Computed values

r2SCAN run on SrMg6Si2 in P4/mmm finished: shear modulus μ = 35 GPa, modulus of elasticity = 83 GPa
r2SCAN run on PbAl2O5 in No. 63 finished: shear modulus μ = 59 GPa, modulus of elasticity = 158 GPa
r2SCAN run on SrAuIn in No. 62 finished: shear modulus μ = 21 GPa, modulus of elasticity = 56 GPa
r2SCAN run on Sc3In5 in No. 65 finished: shear modulus μ = 38 GPa, modulus of elasticity = 95 GPa
r2SCAN+rVV10 run on CClF3 in Cmc21 finished: shear modulus μ = 5 GPa, modulus of elasticity = 12 GPa
r2SCAN run on Ti6Ga2C in No. 164 finished: shear modulus μ = 75 GPa, modulus of elasticity = 188 GPa
r2SCAN+rVV10 run on BiCdS2Cl in No. 62 finished: shear modulus μ = 21 GPa, modulus of elasticity = 56 GPa
r2SCAN run on Cs8In2O7 in No. 14 finished: shear modulus μ = 12 GPa, modulus of elasticity = 32 GPa